According to one-shot HSE06 on r2SCAN+rVV10 orbitals and geometries, a free-standing (111) film of 4 cation layers cut from polar orthorhombic (Pca21) Hf0.5Zr0.5O2 (polar axis c, Hf and Zr in alternate planes, with 4 H2O taken up on each face and 1 × (H⁺ taken off on the positive face and H⁺ added on the negative face) per 45 Å² cell) (remark: not checked against measurements; some molecules are loosely bound and turn easily; sensitive to the arrangement of H; the k-mesh can miss a band edge) has an electron affinity (polarization's positive face) of 1.49 eV. According to ωB97M-V/C-PCM//B3LYP-D4, the aqueous cleavage of the Zn-O bond of Zn(OH)(H2O)2-OGa(OH)2(H2O) (a cluster model of an oxide of In, Ga, Zn or Sn, such as IGZO or ITO) by HF with H3O⁺ (3 further explicit waters, etchant at 1 mol/L, its parts already together, a path on which the metal first binds the new group) (remark: this method missed its lab check; includes the metal's uptake of water; the metal may hold too few waters; forms with a further bridge, which can be much lower, were left out) has a Gibbs energy of the reactant complex relative to the separated reactants (25 °C) of -100.8 kJ/mol, a Gibbs energy of the first transition state relative to the separated reactants (Zn-F forms, 25 °C) of -70.6 kJ/mol, a Gibbs energy of the intermediate relative to the separated reactants (with the bond whole and a new group other than water on the metal, 25 °C) of -103.7 kJ/mol and a Gibbs energy of the product complex relative to the separated reactants (25 °C) of -94.5 kJ/mol. According to HSE06 (partly with r2SCAN force constants) + T-matrix, a Ti dopant on an Al site in wurtzite aluminum nitride [No. 186] (charge state q = 0, spin S = 1/2) (remark: not checked against measurements; leaves out scattering by the defect's spin or reorientation) has a lowest resonant phonon-scattering frequency (sharp or broad, from the scattering phase shifts) of 4.3 THz. According to HISS, Ge_Zn-H complex near the a-HfO2/a-InGaZn4O7 interface (within non-crystalline InGaZn4O7, 1.7 Å from interface no. 1) (remark: one site in one model; not checked against measurements) has a binding energy (positive if bound) relative to a free H atom (Fermi level at the VBM of amorphous InGaZn4O7) of 6.07 eV, a binding energy (positive if bound) relative to a free H atom (Fermi level at mid-gap of amorphous InGaZn4O7) of 4.37 eV and a binding energy (positive if bound) relative to a free H atom (Fermi level at the CBM of amorphous InGaZn4O7) of 2.67 eV. According to rev-vdW-DF2, AlI3 on Al/Co-terminated CoAl(110) with 3.3 preadsorbed PF3 per nm² (0.91 nm² of surface per periodic cell) (remark: this method missed its lab check on clean surfaces; an adsorbed state may be short-lived) has an adsorption energy (negative if bound) of -2.22 eV. At the r2SCAN on HSE06 geometries level, an interstitial Mg atom in diamond cubic silicon [No. 227] (spin-1/2 center with charge +1 and near-T_d symmetry) (remark: probably depends on the cell's size; sensitive to the k-mesh) shows a net spin on all the Mg atoms of 0.10 electrons and a net spin on all the Si atoms of 0.90 electrons. According to r2SCAN+rVV10, the reaction Si-O + HBr → Si-Br + H-O of one molecule with one Si-O bond in amorphous phase of Hf2Si2O5N2 (site selected for a low-energy activated complex, Si–O distance 1.61 Å, first shell of 3 O and 1 N for the attacked Si and 2 Si for the leaving O, Si–O–Si = 176°) (remark: a learned potential made the glass; other bonds change too; the attacked bond doesn't fully break) has a zero-point correction to the reaction energy (from the free gas and the empty glass) of 0.13 eV. According to r2SCAN meta-GGA, BP [F-43m] (in tension along [110], other stresses relaxed) has a volume change (at 15% tensile strain) of 11.2 %, a volume change (at 17.5% tensile strain) of 12.8 % and a volume change (at 20% tensile strain) of 14.2 %. According to rev-vdW-DF2, the band of the Si-O stretch of OH bonded to Ga and Si (one mode per cell) at the reacting site after the step O-H* + GaMe3 → O-GaMe2* + CH4 on α-cristobalite SiO2(101) with 4.9 single silanols per nm² (1.6 nm² cell) (remark: such values missed their lab check in r2SCAN+rVV10; the product may have lower forms) has a harmonic wavenumber of 833 cm-1. At the DFT (PBEsol) level, Na/B co-substituted wurtzite ZnO with cation-site fractions of 16.7% Na and 16.7% B (unstressed single-domain crystal, disorder represented by a single Zn32Na8B8O48 quasirandom cell) (remark: the same calculation in r2SCAN+rVV10 missed its lab check) shows a piezoelectric constant d33 of 13.3 pm/V, a piezoelectric constant d31 of -5.6 pm/V, a piezoelectric constant d15 of -11.6 pm/V and a piezoelectric constant d33,f of a clamped film (along c) of 8.19 pm/V. At the DD-PBE0 on r2SCAN geometries level, an extra Mo atom in amorphous As2Se3 (charge +1, Fermi level at mid-gap, mean over cells' lowest sites) (remark: not checked against measurements; a learned potential made the glass; the guest binds to a flaw of the glass in some cells) shows a solution energy (against a free Mo atom) of -5.79 eV. At the r2SCAN meta-GGA level, interstitial W in amorphous Ta3N5 (net charge +4, Fermi energy at midgap, cell average over ground-state sites) (remark: not checked against measurements; a learned potential made the glass; charge or spin leaves the guest in some cells; the glass settled further in some cells; an electronic state is unsure) shows a solution energy (against bulk W) of -3.60 eV and a solution energy (against a free W atom) of -11.52 eV. According to ωB97M-V//ωB97X-D3(BJ), the gas-phase reaction Sn(CH3)4 + PH3 → Sn(CH3)3(PH2) + CH4 has a Eckart tunneling factor at the highest transition state (100 °C) of 6.4, a Eckart tunneling factor at the highest transition state (200 °C) of 2.6, a Eckart tunneling factor at the highest transition state (300 °C) of 1.9 and a Eckart tunneling factor at the highest transition state (400 °C) of 1.5. According to r2SCAN+rVV10, an interstitial Au atom in BiSbTe3 [No. 10] (chemically ordered alloy) has a distance from the Au atom to its nearest neighbour, Te (charge +1) of 2.61 Å. At the r2SCAN + Landauer transport level, Mn_Al at the Σ7 (321)[-111] STGB in CsCl-type RuAl (segregant areal density 1.0 nm^-2) (remark: this method missed its lab check on pure metals' clean boundaries; the solute hardly binds there; the solute's site lies off the boundary plane; what a magnetic solute adds depends strongly on the functional; may not be converged) shows a specific resistance of one spin channel alone (spin up) of 2.59 fΩ m² and a specific resistance of one spin channel alone (spin down) of 2.62 fΩ m². At the LAK on r2SCAN geometries level, the metal atom (of those within 4 Å) whose 1s level changes most at an O vacancy (charge +2) in In-Ga-Zn oxide (amorphous, 10:1:1 metal atomic ratio) (remark: such values missed their lab check, which had only other elements; a learned potential made the glass; some sites aren't minima in HSE06; some sites include a lasting rearrangement of the glass) shows a size of the quadrupole coupling C_Q of ¹¹⁵In (mean over 26 sites where that is In) of 268 MHz, a size of the quadrupole coupling C_Q of ¹¹⁵In (lowest of 26 sites where that is In) of 61 MHz, a size of the quadrupole coupling C_Q of ¹¹⁵In (highest of 26 sites where that is In) of 541 MHz, a scatter (1σ) of the size of the quadrupole coupling C_Q of ¹¹⁵In (over 26 sites where that is In) of 112 MHz, a size of the quadrupole coupling C_Q of ¹¹⁵In (mean over the 5 sites where it's bonded to 4 O) of 385 MHz and a size of the quadrupole coupling C_Q of ¹¹⁵In (mean over the 19 sites where it's bonded to 5 O) of 251 MHz. According to r2SCAN+rVV10//rev-vdW-DF2, CH3OH on Rh(111) with 1.3 hfac nm⁻² preadsorbed (1.57 nm² cell, hfac: hexafluoroacetylacetonate) (remark: the same calculation in rev-vdW-DF2 missed its lab check on clean surfaces; the slab's lower magnetic state isn't used; the clean surface's cell may differ in width) has a change in adsorption energy from the clean surface (positive if weaker) of -0.51 eV. According to r2SCAN meta-GGA, dissolved In in RuSi [Pm-3m] (rich limits set by the pure elements or spontaneous vacancies, ignoring other compounds) (remark: this method missed its lab check) has an equilibrium activation energy of diffusion by Si vacancies, from its most stable site (Ru-rich) of 2.39 eV and an equilibrium activation energy of diffusion by Si vacancies, from its most stable site (Si-rich) of 2.66 eV. According to ωB97X-D3(BJ), the product complex of the gas-phase reaction Hf(MeCp)2(CH3)2 + SiH(NH2)3 → HfH(MeCp)2(CH3) + Si(CH3)(NH2)3 (singlet; second reactant: a molecular model of a hydride on nitride; surface modeled: silicon nitride) has an entropy at 298 K and 1 bar relative to the separated reactants of -202.1 J/(mol K), a Hf-N distance (additional bond between the two reactants) of 2.45 Å, a Hf-N Mayer bond order (additional bond between the two reactants) of 0.34 and a total Hirshfeld charge on the first reactant's atoms of -0.07 e. According to RPBE//rev-vdW-DF2, the reaction Ir(CH2CHCH2)3* → Ir(CH2CHCH2)2(CH2CCH2)* + H* on Ir(111) precovered with 7.4 O per nm² (1.61 nm² cell) (remark: the barrier may be far too high, as the path may not begin at the reactant's lowest pose; the reactant is unbound in this method, so this means little) has an activation barrier from the adsorbed reactant of 1.00 eV. At the rev-vdW-DF2 on r2SCAN+rVV10 geometries level, one Ar atom in amorphous CaMgSi2O6 (at one cell's bottleneck, in a ring of 2 Ca, 3 Si and 5 O atoms, centred 1.09 Å from the nearest atom of the undisturbed glass, closest contact Ar to O 2.67 Å) (remark: not checked against measurements; a learned potential made the glass; bonds of the glass change; a lower path may be missing) shows a barrier to permeation (highest point of the easiest path through the glass, relative to the free gas) of 3.56 eV and a barrier to diffusion (highest point of the easiest path through the glass, relative to the lowest site) of 2.66 eV. At the HSE06-D3(BJ)//r2SCAN+rVV10 level, the etch step Cl(g) → Cl (on the site's own Ge), with none of the surface's bonds parted, though Ge-Ge is stretched to 3.0 Å (the first reaction of Cl• near the Ge-Si dimer bond of (*Ge)2(*SiCl)GeCl) on Si0.5Ge0.5(100)-(2×1), with one Cl on each dimer atom (initial Ge coordination: Cl at 2.16, Ge at 2.44, Ge at 2.45, Si at 2.47 Å, lateral cell area 1.22 nm²) (remark: this method missed its lab check on barriers; another bond may react more easily; its electronic state is in doubt; one random arrangement of the alloy; semilocal DFT tends to lower or remove radicals' barriers; the etchant has already bound at the start; the saddle may be that of another motion; without the halogen atom's spin-orbit coupling) shows a transition-state energy (relative to the separated reactants) of -0.95 eV. According to r2SCAN meta-GGA, Ge migration by the interstitial mechanism in WC [P-6m2] (remark: not checked against measurements) has a migration barrier (within the (001) plane) of 1.57 eV, a upper bound on the migration barrier (in all three dimensions) of 4.93 eV, a solution energy at the highest saddle (against bulk Ge) of 10.68 eV, an energy of the true interstitial above the lowest form, where it takes a host atom's site of 0.07 eV and a migration barrier as a true interstitial, never resting on a host atom's site of 4.79 eV. At the RPBE//rev-vdW-DF2 level, the splitting of surface-bound H2O2 into 2 surface-bound OH fragments on the (110) face of molybdenum already carrying 12.5 CO per square nanometer (1.12 nm² of surface per periodic cell) (remark: any barrier to entering the layer is left out; no saddle was found on the path) shows an energy of the proposed path's top relative to the gas-phase reactant of 1.01 eV.